Simulation summary

LDA (VWN) run on ZrTe2, sheet finished: density of states within about 0.2 eV of the Fermi energy = 0.346 states/eV per atom
PBE run on Bi2SeTe2, sheet, bilayer, parallel stacking, Te over Te (remark: doubtful) finished: VBM depth below vacuum = 5.69 eV